DFT results

Crystal, Symmetry, Case, Method, Remark, Result
AuWSe4, "P2/m, no. 10", constrained to the CrAuSe4 lattice, rVV10+SOC, -, DOS near E_F (about ±0.4 eV) 0.478 states/eV per atom
SnB2Se4, I422, -, PBEsol, doubtful, lattice thermal conductivity perpendicular to the c axis at 300 K 0.740 W/(m·K)
CaTe (calcium telluride), "P63/mmc, no. 194", "+1.5% [1-100] uniaxial strain, lateral dimensions fixed", r2SCAN, -, strain energy E_s 1.470 meV per atom; stress along the uniaxial loading direction (positive for tension) 0.996 GPa
MnPdLaGe2, "I-4m2, no. 119", pressurized to 20 GPa, PBEsol, -, volume per atom 16.3 Å³/atom
LaYO3 (lanthanum yttrium oxide), "R-3, no. 148", -, WC, -, calculated smallest direct gap 4.374 eV
NaAlSe2, P-3m1, -, BEEF-vdW, -, elastic constant C13 18.92 GPa; elastic constant C33 93.69 GPa; elastic constant C44 23.65 GPa; polycrystalline Poisson's ratio ν (Hill average) 0.249; longitudinal sound velocity v_l (polycrystalline) 4.724 km s⁻¹; shear sound speed (polycrystalline) 2.733 km s⁻¹
In2Ag4La, "I4/mmm, no. 139", -, r2SCAN, -, resistivity ρ at 300 K 25.7 micro-ohm cm
RbCdIrBr4Cl2, C2, -, LDA, -, ΔH_f -1.11 eV atom⁻¹
GaHg2AgS4, "I-42m, no. 121", "(001) biaxial strain, ε = -1%", HISS+SOC, -, frequency of the lowest Γ-point optical mode (negative values denote imaginary frequencies) 34.13 cm⁻¹
SnCu2Te3, "Imm2, no. 44", "(001) biaxial strain, ε = +1.6%", PBEsol, -, DOS near E_F (about ±0.2 eV) 0.152 states/eV per atom; strain energy E_s 2.621 meV per atom; direction-averaged in-plane stress σ_ip (positive for tension) 0.922 GPa
Bi2Na3SbTe6, "C2/m, no. 12", -, PBEsol, doubtful: it relaxed to a cell whose proportions differ from the given one's by over 8%, longitudinal sound velocity v_l (polycrystalline) 2.967 km s⁻¹; shear sound speed (polycrystalline) 1.685 km s⁻¹; θ_D^el 176.3 K
MgSnO3 (magnesium metastannate), "Pnma, no. 62", -, r2SCAN0+SOC, -, calculated smallest direct gap 5.524 eV
NbIr3, Pm-3m, -, SCAN, -, DOS near E_F (about ±0.2 eV) 0.283 states/eV per atom; average Fermi velocity 7.034 10⁵ m/s
Zn2Cd3SeSTe3, "Cm, no. 8", -, PBEsol, -, ΔH_f -0.46 eV atom⁻¹
GaYO2Te, "P4mm, no. 99", -, HSE06, -, bulk modulus 99 GPa
Zn2CdMg2S5, "I-4m2, no. 119", "ε_biax = +3% in the (001) plane, all other strains zero", PBEsol, -, calculated energy band gap 1.96 eV